First-principles data

We ran harmonic transition-state theory on RPBE//rev-vdW-DF2 on the reaction Ru(cymene)(tmm)* → Ru(cymene)* + tmm* on Ru(0001) precovered with 7.5 NH per nm² (1.59 nm² cell, cymene: p-cymene, tmm: trimethylenemethane) (remark: the layer has a lower arrangement that the search missed; the layer rearranges into a lower form than its reference; only an estimate, as no saddle converged; may be too fast, as any rise to the separated fragments isn't counted) and found that its log10 of the reactive sticking probability at 300 °C, assuming no blocking by the layer is -43.9.

When the reaction O2* → 2 O* on Rh(111) precovered with 2.5 Me-amd per nm² (1.57 nm² cell, Me-amd: N,N'-dimethylacetamidinate) is calculated with harmonic transition-state theory on rev-vdW-DF2 (remark: this method missed its lab check on clean surfaces' barriers; any barrier to entering the layer is left out), the log10 of the reactive sticking probability at 300 °C, assuming no blocking by the layer is 0.0.